Computed values

## Ca3N2 (space group C2/m), (100) surface plane
r²SCAN results
surface energy: 0.77 J/m2

## InSiS3 (space group P-31m)
r2SCAN+rVV10 results
density: 3.63 g/cm³
energy above competing phases: -1 meV/atom
cohesive energy: 4.07 eV/atom

## Ti5Pd4P4 (space group I4/m)
r2SCAN+DMFT at 600 K with a fixed double counting results
magnetic ions' share of the states at the poorer edge of the gap by DMFT, taken as 0 if there is no gap or a wide band sets it: 0.00 %

## Ge3Se4 (space group P2_12_12_1)
HSE06 results
theoretical band gap: 1.83 eV

## Rh3CuZn4 (space group I4/mmm)
r²SCAN results
formation energy: -0.41 eV/atom

## Th5PSe4 (space group I4/m)
r²SCAN results
density: 9.60 g/cm³
energy above competing phases: 5 meV/atom
cohesive energy: 6.07 eV/atom
states at Fermi level: 0.67 per eV per atom

## AgMgGaSe3 (space group Cm)
r²SCAN results
volume: 25.4 Å³/atom

## rutile TiO2
r²SCAN results
shear modulus: 121 GPa
Young's modulus: 309 GPa
experiment: shear modulus 109.48 GPa (rutile, single crystal, 298 K, Hill average from single-crystal constants, Brillouin scattering), Young's modulus 283 GPa (rutile, ceramic)

## ScZr2N3 (space group P-3m1)
r²SCAN results
theoretical band gap: 0.00 eV

## rhombohedral GeSe (space group R3m)
r2SCAN+rVV10 results
density: 5.49 g/cm³
energy above competing phases: 54 meV/atom
cohesive energy: 3.57 eV/atom
experiment: GeSe (Pnma): cohesive energy 642 kJ/mol (heats of formation); GeSe (orthorhombic, Pnma): density 5.52 g/cm³

## Mn2Ni (space group Pnma)
r²SCAN results
magnetic moment: 0.00 μB/atom

## YNi5Ga7 (space group Imm2)
r²SCAN results
volume: 13.8 Å³/atom